Within optB88-vdW//r²SCAN+rVV10, the reaction [C2H3O2]* + Ru(C6H6)(chd) → [C2H3O2]Ru(C6H6)* + chd (Ru(C6H6)(chd) = (benzene)(1,3-cyclohexadiene)ruthenium) at a full inhibitor layer of acetic acid (bound by AcOH + NH2* → C2H3O2* + NH3; 4.3 per nm²), less one molecule per cell, on amorphous Si3N4 with 4.3 NH2 and 4.3 NH per 100 Å² of surface (in-plane cell area 1.16 nm²) (remark: not checked against measurements; its edge-sharing tetrahedra may be unusually reactive; one patch of a glass that a learned potential made; the slab has a lower form) is found to have a ΔE, separated reactants → separated products of 2.05 eV.